Calculated properties

We ran isotropic Eliashberg theory in r2SCAN on Ti₃Co₃Al [Cmcm] and found that its Tc (isotropic Migdal–Eliashberg) is 0.5 K. We ran isotropic Eliashberg theory in r2SCAN on Pb₂La₄I₂Cl [P3̄m1] and found that its Tc (isotropic Migdal–Eliashberg) is 0.0 K. We ran isotropic Eliashberg theory in r2SCAN on Cs2K [I4/mmm] and found that its Tc (isotropic Migdal–Eliashberg) is 0.0 K. When Y₂SbSe [Pmmn] is calculated with isotropic Eliashberg theory in r2SCAN, the Tc (isotropic Migdal–Eliashberg) is 0.2 K.